DFT results

Within SevenNet-0 (machine-learned potential), MnMg$_3$O$_4$ [I4/mmm, #139] (remark: not the ground state) is found to have a B$_0$ of 136 GPa.
Al$_2$AsSb [I$\bar{4}$2d, #122] was studied in MACE-MPA-0 (machine-learned potential), where its B$_0$ equals 61 GPa.
Within PET-OMat-S (machine-learned potential), PbIn$_2$HgCl$_4$ [C2/m, #12] is found to have a B$_0$ of 11 GPa.
Within PET-OMat-S (machine-learned potential), MoNbAs$_4$ [P2/m, #10] is found to have a B$_0$ of 118 GPa.
Within HSE06, monoclinic Ir₂BiAsS₂ [P2₁] is found to have a B$_0$ of 161 GPa.
AuLaBa$_2$ [P4mm, #99] was studied in PET-MAD-S 1.6 (machine-learned potential), where its B$_0$ equals 19 GPa.
CoTi$_3$Zr$_3$Se$_2$ [P$\bar{6}$2m, #189] was studied in HSE06, where its B$_0$ equals 144 GPa.
Within PET-OMat-S (machine-learned potential), ZnMn$_2$C [P6$_3$/mmc, #194] is found to have a B$_0$ of 149 GPa.
Within PBEsol, Zn$_2$Ni$_3$W [P4/mmm, #123] is found to have a B$_0$ of 200 GPa.
WTiO$_5$ [Cm, #8] was studied in PET-OMat-S (machine-learned potential), where its B$_0$ equals 157 GPa.
PdRuP [F$\bar{4}$3m, #216] was studied in MACE-MPA-0 (machine-learned potential), where its B$_0$ equals 206 GPa.
Within LDA, double perovskite Ba$_2$NaO$_6$I is found to have a B$_0$ of 99 GPa.
Pt$_{14}$NbHf [Cmmm, #65] was studied in PET-MAD-S 1.6 (machine-learned potential), where its B$_0$ equals 219 GPa.
BiSn$_2$Pd$_9$ [P4/mmm, #123] was studied in HSE06, where its B$_0$ equals 154 GPa.
AuSr$_2$N [P2$_1$/m, #11] was studied in PBEsol, where its B$_0$ equals 53 GPa.
CrTi$_2$Zr$_2$N$_5$ [I4mm, #107] was studied in PET-OMat-S (machine-learned potential) (remark: not the ground state), where its B$_0$ equals 228 GPa.
Within r2SCAN, AgRuF$_6$ [P$\bar{3}$1c, #163] is found to have a B$_0$ of 17 GPa.
Within PET-OMat-S (machine-learned potential), NiCo$_3$Ti$_2$Si$_2$Ge$_2$ [C2, #5] is found to have a B$_0$ of 161 GPa.
InZnPt$_2$Mg$_2$ [P$\bar{4}$m2, #115] was studied in PBEsol, where its B$_0$ equals 91 GPa.
Ir2Pd2CoNi3Si4 [Fmm2] was studied in SevenNet-l3i5 (machine-learned potential), where its B$_0$ equals 244 GPa.
Within PBEsol, ScYN$_2$ [Pmmm, #47] is found to have a B$_0$ of 188 GPa.
CuSr$_2$Sb [I4/mmm, #139] was studied in optB88-vdW, where its B$_0$ equals 35 GPa.
Within rVV10, Sn$_2$Se$_3$ [P$\bar{3}$m1, #164] is found to have a B$_0$ of 41 GPa.
Within PET-OMAD-S (machine-learned potential), In2GaAl2As5 [Imm2] is found to have a B$_0$ of 61 GPa.